Task: estimate the DFT (PBEsol) result for PbGe$_{9}$ (I-4m2, tetragonal).
Answer: mean atomic volume 24 Å³ per atom

Task: estimate the PET-OMat-S+D3(BJ) (machine-learned potential) result for TeAsBr (P2$_{1}$/m, monoclinic).
Answer: mean atomic volume 29 Å³ per atom